DFT results

## α-quartz SiO2(10-10) with 7.6 vicinal silanols per nm², Cl atom (bonded to Al; accepting an H bond from O; one of 2 alike) of intact adsorbed AlCl3, at a coverage of 0.76/nm²
PBEsol ΔSCF on r²SCAN+rVV10 geometries results
remark: its lab check passed, but had no case like this
binding energy Eb of the chlorine 2p3/2 level with respect to the vacuum level of the surface without adsorbates (calibrated to one measured line): 205.06 eV

## hydroxylated bixbyite In2O3(111), with 3.4 bridging OH per nm², Cl atom (in Cl5Si2; bonded to Si; accepting an H bond from O) of the adsorbed product of the step O-H* + Si2Cl6 → O-Si(SiCl3)Cl2* + HCl (SiCl3 = trichlorosilyl), coverage 0.56 per nm²
r²SCAN ΔSCF on r²SCAN+rVV10 geometries results
remark: its lab check passed, but had no case like this; the product may have lower forms
binding energy Eb of the chlorine 2p3/2 level with respect to the vacuum level of the surface without adsorbates (calibrated to one measured line): 202.63 eV

## W(110) (clean surface), Cl atom (bonded to Si) of intact adsorbed SiCl4, at a coverage of 0.88/nm²
PBEsol ΔSCF on r²SCAN+rVV10 geometries results
remark: its lab check passed, but had no case like this; at best metastable, as a reacted form is lower; a charge-transfer final state, so the main line may lie higher
Cl 2p3/2 binding energy (referenced to the Fermi level, calibrated to one measured line): 200.56 eV

## Ta(110) (clean surface), Cl atom (in BCl; bonded to B) of reacted BCl3 (split into BCl (on Ta) and 2 × Cl (on Ta)), at a coverage of 0.81/nm²
r²SCAN ΔSCF on r²SCAN+rVV10 geometries results
remark: its lab check passed, but had no case like this; other products may be lower
Cl 2p3/2 binding energy (referenced to the Fermi level, calibrated to one measured line): 198.48 eV